DFT results

Calculations on tetragonal Li2AlBS4 (I-4) with PET-OMAD-S (machine-learned potential) yield a compression modulus of 56 GPa.
Calculations on Be2Br3Cl (Cm) with rev-vdW-DF2 yield a compression modulus of 12 GPa.
Calculations on orthorhombic Al4PAs3 (Amm2) with SevenNet-l3i5 (machine-learned potential) yield a compression modulus of 72 GPa.
With PBEsol, we obtain for tetragonal Ti4CN3 (P4/mmm) a compression modulus of 291 GPa.
Calculations on cubic Nb3W (Fm-3m) with AM05 yield a compression modulus of 215 GPa.
With SevenNet-l3i5 (machine-learned potential), we obtain for cubic strontium (Fm-3m) a compression modulus of 10 GPa. Experimentally, it has a bulk modulus of 12.08 GPa (298 K, isothermal).
With MACE-MPA-0 (machine-learned potential), we obtain for cubic Co6NiRuSi16 (Fm-3m) a compression modulus of 180 GPa.
Calculations on Bi4SeS3I4 (Pm) with PET-MAD-S 1.6 (machine-learned potential) yield a compression modulus of 15 GPa.